First-principles data

crystal	symmetry	case	method	remark	result
Bi3Sr5O	Fmmm, #69	tin dopant on a bismuth site (Sn_Bi) (9-fold site), 1 in 12	DFT-PBEsol	doubtful: the cells may differ in a second way, such as a distortion that only some of them made, so their differences needn't come from the stated change	density of states within about 0.4 eV of the Fermi level 0.208 states/eV per atom
ZrHfSrBaO6	P21, #4	scandium dopant on a barium site (Sc_Ba), 1 in 4	DFT-PBEsol	doubtful: the result may have an error that comes from the set-up or the analysis	mean distance from the doped site to its 12 nearest neighbours 2.815 Å
LaCN2F	P21/m, #11	(1 1 0)-oriented surface, 12.6 Å film	r2SCAN+rVV10	doubtful: the cell isn't fully relaxed	electron affinity 2.2 eV
GaSc3CN	P-3m1, #164	tungsten dopant on a scandium site (W_Sc) (next to 3 C), 1 in 18	r2SCAN+SOC	doubtful: it includes the strain energy of another functional's geometry	substitution energy -1.8 eV
Zr2FePd	P4/mmm	(110) surface, 6.8 Å film	PET-OMat-S (machine-learned potential)	-	surface energy 1.4 J/m2
Ta8Nb2C5	P-1	-	DFT-PBEsol	-	density of states within about 0.4 eV of the Fermi level 0.324 states/eV per atom
delafossite ScCuO2	R-3m	(11-20) surface, 4.8 Å film	vdW-DF3-opt2	-	ionization energy 4.4 eV
MgCa5	P-6m2, #187	(11-20)-oriented surface, 5.7 Å film	DFT-r2SCAN	-	surface energy 0.5 J/m2
Pt2Sn2S3Se5	P3m1, #156	neutral tin interstitial (Sn_i), 48-atom cell, from the pure elements	PET-MAD-S 1.6 (machine-learned potential)	doubtful: it includes the strain energy of another functional's geometry	defect formation energy 1.1 eV
Rb4TlF5	I4	neutral Tl vacancy, 40-atom cell	DFT-HSE06	-	mean outward shift of the defect site's first shell of neighbours 0.930 Å; largest shift of a host atom 0.930 Å
Pb4SeTe3	Cmmm, #65	-	DFT-PBEsol	-	calculated band gap 0.3 eV
Rh2NdGe2	I4/mmm, #139	-	DFT-PBEsol	doubtful	density of states within about 0.2 eV of the Fermi level 1.366 states/eV per atom